{"formula": "adsorbate-free Cu(111)", "case": "surface Cu atom (bonded to 11 Cu, and to Al of the adsorbate; 2.0 Å below the adsorbate-free surface's top heavy atom; one of 3 alike) beside the adsorbed product of the step AlMe* → Al* + Me* (earlier: AlMe3 monomer dissociates at its bond to Me, then the fragment gives Me to the face), coverage 1.14 per nm²", "xc": "r²SCAN+rVV10", "remark": "the product may have lower forms", "shortest bond length Cu-Cu [Å]": 2.50, "longest bond length Cu-Cu [Å]": 2.55, "bond length Cu-Al (to the adsorbate) [Å]": 2.65}